{"compound": "Si2AsH4", "space_group": "No. 148", "method": "r2SCAN", "net magnetization [Bohr magnetons per atom]": 0.00}
{"compound": "Zn3Ti2O7", "space_group": "No. 36", "method": "r2SCAN", "mass density [g/cc]": 5.49, "energy above the convex hull of competing phases [meV per atom]": 68, "crystal binding energy relative to isolated atoms [eV per atom]": 5.23}
{"compound": "Na3Cu26", "space_group": "No. 11", "method": "r²SCAN+rVV10", "net magnetization [Bohr magnetons per atom]": 0.00}
{"compound": "Ru8C8H", "space_group": "No. 187", "system": "no spin", "method": "r2SCAN", "volume [A^3/atom]": 9.4}
{"compound": "DyRh2B2", "space_group": "I4/mmm", "system": "(001) surface", "method": "r2SCAN", "γ_surf [J m⁻²]": 1.75}
{"compound": "MoPt2-type VPt2", "space_group": "Immm", "method": "r2SCAN", "compression modulus [GPa]": 240}
{"compound": "Rb2Fe2SnSi5O16", "space_group": "No. 1", "method": "r²SCAN+U", "calculated minimum direct energy gap [eV]": 3.47, "calculated band gap with SOC [eV]": 3.45}
{"compound": "KNaO", "space_group": "P4/nmm", "method": "HSE06", "calculated band gap [eV]": 3.84}